Calculations on Sc5Se6 (C2/m) (compare: mixture) with RPBE against the same mixture relaxed again yield a ΔE_RPBE vs. competing-phase mixture of -17 meV per atom.
With RPBE against the same mixture relaxed again, we obtain for orthorhombic MnAl6 (compare: mixture) a ΔE_RPBE vs. competing-phase mixture of -19 meV per atom.
With RPBE against the same mixture relaxed again, we obtain for Ce4Ni3Pt (Pmm2) (compare: mixture) a ΔE_RPBE vs. competing-phase mixture of 41 meV per atom.
With RPBE against the same mixture relaxed again, we obtain for Zr3Si (P42/n) (compare: mixture) a ΔE_RPBE vs. competing-phase mixture of 15 meV per atom.
With RPBE against the same mixture relaxed again, we obtain for V4GaC2 (Cmcm) (compare: mixture) a ΔE_RPBE vs. competing-phase mixture of 66 meV per atom.
With RPBE against the same mixture relaxed again, we obtain for Pd7InSi2 (I4/mmm) (compare: mixture) a ΔE_RPBE vs. competing-phase mixture of 1 meV per atom.
Calculations on Mg3Hg2Se5 (I-4m2) (compare: mixture) with RPBE against the same mixture relaxed again yield a ΔE_RPBE vs. competing-phase mixture of -3 meV per atom.